First-principles data

Formula  Space group  System  Theory  Result  measured
infinite-layer CaCuO2  -  biaxially strained by +2% in the (100) plane  GGA-PBEsol  volume per atom 12 A^3/atom  -
Ni1 Zr2  I4/mcm, no. 140  at 1.5 GPa  GGA-PBEsol  volume change -1.127 %  -
rock salt sodium bromide  Fm-3m, no. 225  -  GGA-PBEsol  bulk modulus 22 GPa  bulk modulus = 19.9 GPa (298 K)
C1 Hf1 N1 Ti1  P3m1, no. 156  -  GGA-PBEsol  θD from elastic constants 595.4 K  -